{"formula": "subsurface interstitial O under the Al/Ni-terminated NiAl(110) surface", "case": "the most weakly bound atom of an adsorbed layer of 10.0 O atoms/nm² (7 per cell), with the others left on the surface, most stable site up to 2.15 Å deep", "xc": "RPBE on rescaled rev-vdW-DF2 geometries", "remark": "the same calculation in rev-vdW-DF2 missed its lab check on pure metals", "energy relative to O on the surface [eV]": 1.08}
{"formula": "interstitial O in the subsurface of Al/Sc-terminated Al3Sc(111)", "case": "4 O adatoms per cell (4.6 nm⁻²), the most weakly bound one moved to its preferred site between 2.15 and 4.3 Å deep while the rest remain adsorbed", "xc": "RPBE on rescaled rev-vdW-DF2 geometries", "remark": "the same calculation in rev-vdW-DF2 missed its lab check on pure metals", "energy relative to O on the surface [eV]": 1.60}
{"formula": "interstitial O in the subsurface of Al/Rh-terminated RhAl(110)", "case": "weakest-bound of 8 O_ads per cell (10.6 nm⁻²) taken to its lowest-energy O_sub site ≤ 2.15 Å deep, the rest remaining O_ads", "xc": "RPBE on rescaled rev-vdW-DF2 geometries", "remark": "the same calculation in rev-vdW-DF2 missed its lab check on pure metals; the layer reconstructs the surface, and other reconstructions may be lower; a whole plane shifted sideways, so it may depend on the slab's size; metastable, as a structure with another adatom moved lies lower", "energy relative to O on the surface [eV]": 1.62}
{"formula": "interstitial O in the subsurface of Al/Ir-terminated IrAl(110)", "case": "3 O adatoms per cell (5.9 nm⁻²), the most weakly bound one moved to its preferred site between 2.15 and 4.3 Å deep while the rest remain adsorbed", "xc": "r2SCAN+rVV10 on rescaled rev-vdW-DF2 geometries", "remark": "the same calculation in rev-vdW-DF2 missed its lab check on pure metals; a whole plane shifted sideways, so it may depend on the slab's size", "energy relative to O on the surface [eV]": 4.04}
{"formula": "subsurface interstitial O under the Al-terminated Al3Ti(110) surface", "case": "the most weakly bound atom of an adsorbed layer of 10.0 O atoms/nm² (7 per cell), with the others left on the surface, most stable site up to 2.15 Å deep", "xc": "RPBE on rescaled rev-vdW-DF2 geometries", "remark": "the same calculation in rev-vdW-DF2 missed its lab check on pure metals; the layer reconstructs the surface, and other reconstructions may be lower; metastable, as a structure with another adatom moved lies lower; reference state: metastable, as a structure with one of the layer's atoms under the surface lies lower", "energy relative to O on the surface [eV]": 0.30}
{"formula": "O at a subsurface interstitial site of Cu(111)", "case": "8 O adatoms per cell (15.8 nm⁻²), the most weakly bound one moved to its preferred site between 2.15 and 4.3 Å deep while the rest remain adsorbed", "xc": "RPBE on rescaled rev-vdW-DF2 geometries", "remark": "the same calculation in rev-vdW-DF2 missed its lab check on pure metals; metastable, as a structure with a displaced host atom lies over 1 eV lower; reference state: magnetic, but relaxed without spin; reference state: metastable, as a structure with a displaced host atom lies over 1 eV lower", "energy relative to O on the surface [eV]": -1.61}
{"formula": "subsurface interstitial O under the Ru(0001) surface", "case": "the most weakly bound atom of an adsorbed layer of 5.2 O atoms/nm² (3 per cell), with the others left on the surface, most stable site up to 2.15 Å deep", "xc": "r2SCAN+rVV10 on rescaled rev-vdW-DF2 geometries", "remark": "the same calculation in rev-vdW-DF2 missed its lab check on pure metals", "energy relative to O on the surface [eV]": 3.10}
{"formula": "O at a subsurface interstitial site of Al-terminated Al3Ta(110)", "case": "weakest-bound of 3 O_ads per cell (4.3 nm⁻²) taken to its lowest-energy O_sub site ≤ 2.15 Å deep, the rest remaining O_ads", "xc": "rev-vdW-DF2", "remark": "this method missed its lab check on pure metals", "energy relative to O on the surface [eV]": 1.88}